DFT results

At the r2SCAN+rVV10 level, the (100) facet of TaNi2Al5 (I4/mmm) (9.8 Å thick film) shows a vacuum work function of 4.6 eV.
According to r2SCAN, Mg2Cd3S4Te (I-4m2) has an a of 4.223 Å and a c-axis lattice parameter of 29.12 Å.
At the PET-OMAD-S (machine-learned potential) level, the (0001) facet of Mg3Zr4 (P63/m) (5.0 Å thick film) shows a surface formation energy of 1.2 J/m2.
According to r2SCAN+SOC, the (10-10) facet of LuRhSn (P-62m) (6.5 Å thick film) has a DOS within ~0.2 eV of E_F of 0.723 states/eV per atom.
According to rVV10, an isolated sheet of AlBiSe (P21/m) (2L) has an energy of cleavage of 0.3 J/m2.
According to r2SCAN, Ba2MgH6 (P-3m1) has an E_onset (α = 10 μm⁻¹) of 4.159 eV, a reflectivity R(λ = 589 nm) of 14.04 %, a real part of the complex refractive index at 589 nm of 2.199, an imaginary part of the refractive index at 589 nm of 0.000, a real part of the complex refractive index at 193 nm of 1.939 and an imaginary part of the refractive index at 193 nm of 1.480.
At the r2SCAN level, the (11-20) facet of Ca2Cu2PAs (P-6m2) (8.1 Å thick film) shows a surface formation energy of 1.1 J/m2.
According to LDA, the (001) facet of In2O3 (diindium trioxide) (C2/m) (6.6 Å thick film) (remark: doubtful: it includes the strain energy of another functional's geometry) has a surface formation energy of 1.0 J/m2.